First-principles data

TiZrSe2Te2 (P2/m), -2.4% biaxial strain in the (001) plane
functional: PBE+D3(BJ)
longest distance from Se to its first shell of neighbours: 2.652 Å
strain normal to the (001) plane: 1.216 %

W4SSe7 (Cm), -1.5% uniaxial strain along [100]
functional: PBE+D3(BJ)
longest distance from Se to its first shell of neighbours: 2.540 Å
mean transverse strain: 0.130 %

MoW3Se6Te2 (Pm), -2.4% biaxial strain in the (001) plane
functional: PBE+D3(BJ)
longest distance from Se to its first shell of neighbours: 2.531 Å
strain normal to the (001) plane: 1.040 %

Pb2Sn8Se5Te5 (Cm), -2.4% biaxial strain in the (001) plane
functional: r²SCAN
longest distance from Se to its first shell of neighbours: 3.329 Å
strain normal to the (001) plane: 2.558 %

Zn3Cd3S5Se (Pmm2)
functional: GGA-PBEsol
longest distance from Se to its first shell of neighbours: 2.692 Å

GeSc2SeTe3 (Imm2), -1.2% biaxial strain in the (001) plane
functional: GGA-PBE
longest distance from Se to its first shell of neighbours: 2.874 Å
strain normal to the (001) plane: 0.738 %

CdSeO3 (Pnma)
functional: GGA-PBEsol
longest distance from Se to its first shell of neighbours: 1.741 Å

Ge8SSe7 (Cm), -0.75% uniaxial strain along [010]
functional: rev-vdW-DF2
longest distance from Se to its first shell of neighbours: 2.617 Å
mean transverse strain: 0.326 %

Se (C2/m), at 6 GPa
functional: r²SCAN
longest distance from Se to its first shell of neighbours: 2.987 Å
change in volume: -8.379 %

Cd4S3Se (Cm), at 2 GPa
functional: GGA-PBE
longest distance from Se to its first shell of neighbours: 2.639 Å
change in volume: -3.531 %

Ti2ZrHfSe8 (Pmm2), +2% biaxial strain in the (001) plane
functional: GGA-PBEsol
longest distance from Se to its first shell of neighbours: 2.681 Å
strain normal to the (001) plane: -1.185 %

In2GaTe2Se (Immm)
functional: r²SCAN
longest distance from Se to its first shell of neighbours: 3.054 Å